Computed values

| compound | symmetry | case | theory | result |
|---|---|---|---|---|
| 2H-niobium disulfide | #194 | two-dimensional (2D) nanosheet, N = 4 layers | rev-vdW-DF2 | average DOS within approximately ±0.2 eV of the Fermi level 0.864 states/eV per atom |
| magnesium oxide (MgO) | - | neutral F in an interstitial position (F_i), supercell of 54 atoms, under magnesium-rich conditions | r²SCAN | formation enthalpy 2.38 eV |